Q: What does DFT-r2SCAN give for Co2CaGe2 in I4/mmm, no. 139?
A: The formation energy is -0.40 eV/atom.

Task: estimate the r2SCAN+rVV10 result for InCaBr3 in Cmcm, no. 63.
Answer: density 4.13 g/cm³, energy above competing phases -3 meV/atom and cohesive energy 3.54 eV/atom

Task: estimate the DFT-r2SCAN result for the (10-10) surface of TbPt2Cu3 in P6/mmm.
Answer: surface energy 1.69 J/m2

Task: estimate the DFT-r2SCAN result for PdCrSbO6 in P42nm.
Answer: net magnetic moment 0.00 μB/atom

Q: What does a hydrogen-like model (on r2SCAN+rVV10's band mass) give for a Na-for-Sb substitution (Na_Sb) in YSb3Se6 in P21/m, no. 11 (remark: a hydrogen-like estimate)?
A: The defect's acceptor level by HSE06, above the valence-band top is 0.01 eV and the defect's deepest level by HSE06, from the nearer band edge is 0.05 eV.

Task: estimate the DFT-r2SCAN result for Mg2Ge3O8 in P4332, no. 212.
Answer: net magnetic moment 0.00 μB/atom

Task: estimate the DFT-r2SCAN result for the bcc niobium metal (1 1 0) surface.
Answer: adsorption energy of H by r2SCAN -1.01 eV, adsorption energy of CO by r2SCAN -2.78 eV and adsorption energy of H less that of CO by r2SCAN 1.77 eV

Q: What does DFT-r2SCAN give for Co3MnNb2 in P63/mmc, no. 194?
A: The net magnetic moment is 0.00 μB/atom.